First-principles data

compound & system & method & remark & result \\
\hline
β-Si$_3$N$_4$(0001) surface terminated with 6.0 NH$_2$ and 6.0 NH per nm² & band of the Si-N stretch of NH2 bonded to Hf and Si (mixed with the motion of the slab's own bonds; 5 modes per cell) at the reacting site before the step N-HfCl3* + N2H4 → N-HfCl2(NHNH2)* + HCl (earlier: HfCl4 binds at N-H and loses Cl as HCl), simulation cell of 1.5 nm² & r2SCAN+rVV10 & such values missed their lab check in r2SCAN+rVV10 & harmonic wavenumber of the band's lowest mode 768 cm-1; harmonic wavenumber of the band's highest mode 841 cm-1; harmonic wavenumber (as seen by a field normal to the surface) 829 cm-1; harmonic wavenumber (as seen by a field parallel to the surface) 784 cm-1 \\
a-HfO$_2$ (6.7 OH/nm²) & band of the antisymmetric Si-C stretch of CH3 bonded to Si (mixed with the rock of CH3 bonded to Si; 2 modes per cell) at the reacting site after the step O-H* + SiMe3(NMe2) → O-SiMe3* + HNMe2, simulation cell of 1.2 nm² & r2SCAN+rVV10 & such values missed their lab check in r2SCAN+rVV10; one small patch, and a learned potential made the glass; the product may have lower forms & harmonic wavenumber of the band's lowest mode 674 cm-1; harmonic wavenumber of the band's highest mode 683 cm-1 \\